Simulation summary

1. TlCu2InCl6 (space group R-3): SCAN0 calculated electronic band gap 3.8 eV
2. ordered In₀.₂Al₀.₈P₀.₄As₀.₆ (space group R3m): PBEsol direction-averaged hole mass m_h (harmonic mean) 0.256 m₀, shear modulus (VRH average) 38.42 GPa, Young's modulus (Voigt–Reuss–Hill average) 98.16 GPa, stiffness matrix element C11 131.7 GPa, stiffness matrix element C12 47.45 GPa
3. Mg₂Zn₅Te₇ (space group R3m): PET-OMat-S (machine-learned potential) bulk modulus K 40 GPa
4. NaO₂Cl (space group Cmcm): r²SCAN ρ_calc 2.490 g/cm³, average nearest-neighbor distance 1.773 Å, a 5.672 Å, lattice constant b 6.448 Å, length of lattice vector c 6.596 Å, average nearest-neighbor distance at the 8-coordinate Na site 2.822 Å; vs measured: NaO2Cl (C2/c): density 2.468 g/cm³
5. CsKNaSb (space group P3̄m1), -4.5% uniaxial strain along [11-20], other dimensions held: DD-r2SCANH calculated electronic band gap 1.4 eV
6. ordered Ti₀.₂Zr₀.₈ (space group I4/m): HSEsol D(E) averaged from about 0.2 eV below to about 0.2 eV above E_F 0.979 states/eV per atom
7. monoclinic HfO₂, +1% biaxial strain in the (010) plane: HSE06 calculated electronic band gap 5.7 eV; vs measured: unstrained HfO2 (monoclinic, P21/c): band gap 5.8 eV
8. LiHfRhSi (space group F4̄3m): LDA stiffness matrix element C44 113.6 GPa, VRH Poisson's ratio 0.295, longitudinal sound speed in the polycrystalline material 5.455 km/s, shear sound speed (polycrystalline) 2.944 km/s, θ_D^el 407.0 K